First-principles data

Compound & Symmetry & Case & Functional & Remark & Highest zone-center phonon frequency [cm⁻¹] \\
\hline
hexagonal Sn3Sb4 & P6_3/m & - & PET-MAD-S 1.6 (machine-learned potential) & without LO-TO splitting & 180 \\
CaF2-type NiSi2 & - & - & GFN1-xTB (tight binding) & without LO-TO splitting & 184 \\
cubic YIn3 & Pm-3m & at 10 GPa & PET-OMAD-S (machine-learned potential) & without LO-TO splitting & 203 \\
Bi2O2Se & R3m & - & rev-vdW-DF2 & without LO-TO splitting & 344 \\